Simulation summary

r2SCAN ΔSCF on r2SCAN+rVV10 geometries run on hydroxyl-covered (0001) face of alpha-Al2O3 bearing 15.3 bridged OH groups per square nanometre, surface Al atom (bonded to 5 O, and to O of the adsorbate; 0.9 Å below the adsorbate-free surface's top heavy atom) beside the adsorbed product of the step OH* + MeSO3H → O3SMe* + H2O, at a coverage of 0.73/nm² (remark: its lab check passed, but had no case like this; its calibration, in a metal, may not carry over; the product may have lower forms) finished: core-level Al 2p3/2 binding energy (from the vacuum level of the adsorbate-free surface, calibrated to one measured line) = 77.83 eV